Compound; Space group; System; Functional; Remark; Result
GeF2 (germanium difluoride); P212121, orthorhombic; -; DSH; -; "calculated width of the largest electronic gap close to E_F 6.622 eV; calculated gap between the highest occupied and lowest unoccupied levels 6.622 eV"
Rb2AgRhCl6; P-3m1; -; LDA; doubtful: it includes the strain energy of another functional's geometry; formation enthalpy -1.41 eV atom⁻¹
MnPt5P; P4/mmm, tetragonal; neutral native phosphorus interstitial, 28-atom cell, from the pure elements; AM05; doubtful: it includes the strain energy of another functional's geometry; ΔE_f 1.22 eV
Ca2Pd6As3(10-10) surface; P-62m, hexagonal; 18.9 Å film; r2SCAN+SOC; -; E_vac − E_F 3.74 eV